Computed values

crystal	system	functional	remark	Si segregation energy relative to the slab centre (negative if favourable) [eV per Si]
freestanding rutile-type GeO₂ (P42/mnm) nanosheet with (110) faces and a thickness of 6 cation layers	2×1 cell, bare, 1 Si_Ge per 36 Å² cell, dopants in the second cation layer	r2SCAN+rVV10	this method missed its lab check	-0.054